Calculated properties

PBE with spin-orbit coupling, by independent particles and with the shift to HSE06's gap, at long wavelengths run on LaLuS3 (Cmcm), gap: HSE06, wavelength: 589, thickness: 500 finished: long-wavelength refractive index (IPA + SOC) = 2.63, long-wavelength birefringence in the independent-particle approximation with spin-orbit coupling = 0.068
PBE with spin-orbit coupling, by independent particles and with the shift to HSE06's gap, at long wavelengths run on IrTe₆Cl₃ (R3̄c), gap: HSE06, wavelength: 589, thickness: 500 finished: long-wavelength refractive index (IPA + SOC) = 3.25, long-wavelength birefringence in the independent-particle approximation with spin-orbit coupling = 0.297